## Ti2V2Mo5C9 (No. 187)
r2SCAN results
volume: 10 Å³ per atom

## PdAu (Pm-3m)
r2SCAN results
volume: 16 Å³ per atom

## KLi2Ag3S3 (No. 193)
r2SCAN+rVV10 results
volume: 21 Å³ per atom

## lutetium trihydroxide (No. 1)
r2SCAN+D4 results
volume: 10 Å³ per atom

## SrCuGe2O6 (C2/c)
r2SCAN+rVV10 results
volume: 12 Å³ per atom

## Eu3BiN (Pm-3m)
r2SCAN+rVV10 results
volume: 25 Å³ per atom

## PaOF3 (P3)
r2SCAN+rVV10 results
volume: 20 Å³ per atom

## SrLaCoO4 (No. 2)
r2SCAN+U results
volume: 13 Å³ per atom

## Mn5FeAl2 (No. 115)
r2SCAN+rVV10 results
volume: 13 Å³ per atom

## As4TeSeS3 (No. 4)
r2SCAN+D4 results
volume: 28 Å³ per atom

## CsGaH4 (Pnma)
PBEsol results
volume: 18 Å³ per atom

## CsRbAu2 (No. 123)
r2SCAN+rVV10 results
volume: 35 Å³ per atom

## Tl2HgSiS4 (No. 121)
r2SCAN+rVV10 results
volume: 24 Å³ per atom

## Pm4Lu2O9 (No. 8)
r2SCAN results
volume: 15 Å³ per atom

## Ti5FeGe2 (No. 63)
PBEsol results
volume: 15 Å³ per atom

## CaNiSb (No. 216)
r2SCAN results
volume: 22 Å³ per atom

## SrP2O3N2 (No. 26)
PBE results
volume: 15 Å³ per atom

## Na4PdAuH4 (P4/mmm)
r2SCAN results
volume: 15 Å³ per atom

## chromium(III) tantalate (No. 14)
r2SCAN+U results
volume: 11 Å³ per atom

## ThIrSi3 (No. 107)
r2SCAN results
volume: 18 Å³ per atom

## Cu2MnO3 (No. 36)
r2SCAN results
volume: 11 Å³ per atom

## CsAuGa (No. 64)
r2SCAN results
volume: 38 Å³ per atom

## SrSi2O2N2 (No. 36)
PBE results
volume: 13 Å³ per atom

## HfTiCo6Be2B2 (No. 191), no spin
r2SCAN results
volume: 10 Å³ per atom

## Cs2Nb2O3N2 (C2/m)
r2SCAN results
volume: 19 Å³ per atom

## Cs2AgAuF8 (No. 69)
r2SCAN results
volume: 21 Å³ per atom

## MnGeTe3 (No. 160)
r2SCAN+rVV10 results
volume: 27 Å³ per atom

## Y2Ni5Cu5 (No. 47)
r2SCAN results
volume: 14 Å³ per atom

## Ti2VB6 (No. 166)
r2SCAN results
volume: 8 Å³ per atom

## Sc4Ir7Ge6 (No. 229)
PBE results
volume: 16 Å³ per atom

## Zn5Te4S (No. 160)
r2SCAN results
volume: 27 Å³ per atom

## MgH2F4 (No. 12)
r2SCAN+rVV10 results
volume: 9 Å³ per atom